Simulation summary

[scalar-relativistic LDA] isolated Zn⁰–W⁰ atom pair, lowest electronic state found, classical scattering by the repulsive part of the potential, by centre-of-mass energy (remark: not checked against measurements): momentum-transfer cross section at 100 eV = 4.33 Å², momentum-transfer cross section at 300 eV = 2.79 Å², momentum-transfer cross section at 1000 eV = 1.60 Å², momentum-transfer cross section at 3000 eV = 0.908 Å²
[scalar-relativistic LDA] isolated Ar⁰–Re⁰ atom pair, lowest electronic state found, classical scattering by the repulsive part of the potential, by centre-of-mass energy (remark: not checked against measurements): momentum-transfer cross section at 100 eV = 4.17 Å², momentum-transfer cross section at 300 eV = 2.60 Å², momentum-transfer cross section at 1000 eV = 1.41 Å², momentum-transfer cross section at 3000 eV = 0.731 Å²
[scalar-relativistic LDA] isolated N⁰–Bi⁰ atom pair, lowest electronic state found, classical scattering by the repulsive part of the potential, by centre-of-mass energy (remark: not checked against measurements): momentum-transfer cross section at 100 eV = 3.26 Å², momentum-transfer cross section at 300 eV = 1.94 Å², momentum-transfer cross section at 1000 eV = 0.976 Å², momentum-transfer cross section at 3000 eV = 0.460 Å²
[scalar-relativistic r2SCAN] isolated Ca⁰–Y⁰ atom pair, lowest electronic state found, classical scattering by the repulsive part of the potential, by centre-of-mass energy (remark: not checked against measurements): momentum-transfer cross section at 100 eV = 4.31 Å², momentum-transfer cross section at 300 eV = 2.54 Å², momentum-transfer cross section at 1000 eV = 1.28 Å², momentum-transfer cross section at 3000 eV = 0.612 Å²
[scalar-relativistic r2SCAN] an isolated pair of neutral Mg and Ta atoms, lowest electronic state found, classical scattering by the repulsive part of the potential, by centre-of-mass energy (remark: not checked against measurements): momentum-transfer cross section at 100 eV = 3.82 Å², momentum-transfer cross section at 300 eV = 2.23 Å², momentum-transfer cross section at 1000 eV = 1.14 Å², momentum-transfer cross section at 3000 eV = 0.572 Å²
[scalar-relativistic CCSD(T)] isolated C⁰–Pb⁰ atom pair, lowest electronic state found, classical scattering by the repulsive part of the potential, by centre-of-mass energy (remark: not checked against measurements): momentum-transfer cross section at 100 eV = 2.99 Å², momentum-transfer cross section at 300 eV = 1.77 Å², momentum-transfer cross section at 1000 eV = 0.884 Å², momentum-transfer cross section at 3000 eV = 0.409 Å²
[scalar-relativistic r2SCAN] an isolated pair of neutral He and Fe atoms, lowest electronic state found, classical scattering by the repulsive part of the potential, by centre-of-mass energy (remark: not checked against measurements): momentum-transfer cross section at 100 eV = 1.14 Å², momentum-transfer cross section at 300 eV = 0.554 Å², momentum-transfer cross section at 1000 eV = 0.221 Å², momentum-transfer cross section at 3000 eV = 0.0760 Å²
[scalar-relativistic LDA] isolated Se⁰–I⁰ atom pair, lowest electronic state found, classical scattering by the repulsive part of the potential, by centre-of-mass energy (remark: not checked against measurements): momentum-transfer cross section at 100 eV = 5.12 Å², momentum-transfer cross section at 300 eV = 3.19 Å², momentum-transfer cross section at 1000 eV = 1.76 Å², momentum-transfer cross section at 3000 eV = 0.920 Å²
[scalar-relativistic MP2] isolated Hg⁰–Pb⁰ atom pair, lowest electronic state found, classical scattering by the repulsive part of the potential, by centre-of-mass energy (remark: not checked against measurements): momentum-transfer cross section at 100 eV = 6.30 Å², momentum-transfer cross section at 300 eV = 4.22 Å²
[scalar-relativistic CCSD(T)] isolated C⁰–Fe⁰ atom pair, lowest electronic state found, classical scattering by the repulsive part of the potential, by centre-of-mass energy (remark: not checked against measurements): momentum-transfer cross section at 100 eV = 1.78 Å², momentum-transfer cross section at 300 eV = 1.06 Å², momentum-transfer cross section at 1000 eV = 0.490 Å², momentum-transfer cross section at 3000 eV = 0.201 Å²
[scalar-relativistic CCSD(T)] an isolated pair of neutral Be and Nb atoms, lowest electronic state found, classical scattering by the repulsive part of the potential, by centre-of-mass energy (remark: not checked against measurements): momentum-transfer cross section at 100 eV = 2.23 Å², momentum-transfer cross section at 300 eV = 1.20 Å², momentum-transfer cross section at 1000 eV = 0.529 Å², momentum-transfer cross section at 3000 eV = 0.213 Å²
[scalar-relativistic ωB97M-V] isolated Rb⁰–Xe⁰ atom pair, lowest electronic state found, classical scattering by the repulsive part of the potential, by centre-of-mass energy (remark: not checked against measurements): momentum-transfer cross section at 100 eV = 6.22 Å², momentum-transfer cross section at 300 eV = 3.61 Å², momentum-transfer cross section at 1000 eV = 1.89 Å², momentum-transfer cross section at 3000 eV = 0.991 Å²